Calculated properties

monoclinic Ge3Pt8Si5 (Pm, monoclinic), (001) plane strained biaxially by +0.5% by DFT-PBEsol => lattice constant a 5.692 Å, lattice constant b 3.643 Å, lattice constant c 11.95 Å, density 12.86 g/cm³, mean distance to the nearest neighbour 2.448 Å, shortest distance from Ge to its first shell of neighbours 2.489 Å
monoclinic chromium manganese oxide (CrMnO4) (P21/m, monoclinic), [001] axis strained uniaxially by +1.6% by PBE+U => net magnetic moment 0.83 μB per atom [experiment: unstrained Mn0.5Cr0.5O2 (alloy, orthorhombically distorted rutile, CaCl2 type, Pnnm): saturation moment per atom = 0.107 μB]
TaNbCN (Cm), +2.4% uniaxial strain along [100], other dimensions held by optB88-vdW => density of states within about 0.2 eV of the Fermi level 0.542 states/eV per atom, mean Fermi velocity 3.243 10⁵ m/s, energy relative to the unstrained cell 10.60 meV/atom, uniaxial stress, positive in tension 12.08 GPa
bcc Ti by PET-OMat-S (machine-learned potential) (remark: doubtful: the cell is unstable against strain in DFT) => shear modulus (Hill average) 13.35 GPa, Young's modulus (Hill average) 38.23 GPa, Poisson's ratio (Hill average) 0.432 [experiment: shear modulus = 15.3 GPa (β (bcc), 1273 K, average computed from measured single-crystal constants); Ti (P63/mmc): Young's modulus = 115.7 GPa (293 K); Ti (α hcp, P63/mmc): Poisson's ratio = 0.32]
MgCdZn2O4 (P3m1), -1.5% biaxial strain in the (0001) plane by DFT-PBEsol => hole mass (harmonic mean over directions) 0.460 m_e, energy relative to the unstrained cell 3.333 meV/atom, mean in-plane stress, positive in tension -2.644 GPa
monoclinic GeNi2Si (P21, monoclinic) by MACE-MPA-0 (machine-learned potential) => lowest optical phonon at the zone centre (negative if imaginary) 112.9 cm⁻¹
tetragonal Al2AsBi (P-4m2, tetragonal) by SevenNet-0+D3(BJ) (machine-learned potential) => formation energy -0.10 eV per atom
orthorhombic Ag-Cu-Sn compound Ag5CuSn2 (Pmm2, orthorhombic), [100] axis strained uniaxially by +1.5% by DFT-PBE => volume 18.7 Å³ per atom